The (100) face of ZrGeO4 (No. 12) (11.2 Å film) was studied in rigid-ion Morse (force field), where its surface energy equals 1.2 J/m².

The (001) face of HfTi2V2N5 (No. 71) (15.0 Å film) was studied in DFT-PBE (remark: doubtful: it includes the strain energy of another functional's geometry), where its surface energy equals 2.6 J/m².

Within PET-MAD-S 1.6 (machine-learned potential), the (11-20) face of WC-type NbN (5.9 Å film) is found to have a surface energy of 3.2 J/m².

The (100) face of WMoC (No. 119) (8.6 Å film) was studied in DFT-PBE, where its surface energy equals 2.2 J/m².

Within PET-OMat-S (machine-learned potential), the (010) face of ScCoSi (No. 62) (4.0 Å film) is found to have a surface energy of 1.7 J/m².

The (110) face of MnCoPd2 (No. 47) (8.9 Å film) was studied in DFT-PBE, where its surface energy equals 1.5 J/m².

The (100) surface of AgAl (P2/m) (13.5 Å film) was studied in EAM (force field), where its surface energy equals 1.1 J/m².

The (10-10) face of Ti2NbAl3 (No. 164) (3.9 Å film) was studied in DFT-PBE (remark: doubtful: it includes the strain energy of another functional's geometry), where its surface energy equals 1.9 J/m².

The (110) face of Ti2AgIn (No. 99) (4.6 Å film) was studied in DFT (LDA), where its surface energy equals 1.4 J/m².

The (11-20) face of HfZrCN (No. 160) (8.1 Å film) was studied in DFT-PBE (remark: doubtful: it includes the strain energy of another functional's geometry), where its surface energy equals 3.1 J/m².

The (010) face of ordered Ta0.5Nb0.5P (No. 7) (14.1 Å film) was studied in DFT (r2SCAN), where its surface energy equals 2.3 J/m².

Within PBE+U+D3(BJ), the (10-10) surface of Cu2InAlO4 (P-3m1) (5.4 Å film) (remark: doubtful: it includes the strain energy of another functional's geometry) is found to have a surface energy of 1.0 J/m².

Within DFT-PBEsol, the (100) surface of ZrTa4C5 (C2/m) (9.1 Å film) is found to have a surface energy of 3.9 J/m².

Within DFT-PBE, the (110) face of Fe2PtPd (No. 47) (8.7 Å film) (remark: doubtful: it includes the strain energy of another functional's geometry) is found to have a surface energy of 1.7 J/m².

The (110) face of zinc-blende GaSb (No. 216) (4.3 Å film) was studied in LAK (remark: doubtful: it includes the strain energy of another functional's geometry), where its surface energy equals 0.4 J/m².

Within PET-OMat-S (machine-learned potential), the (001) face of pyrite FeS2 (8.0 Å film) is found to have a surface energy of 1.0 J/m².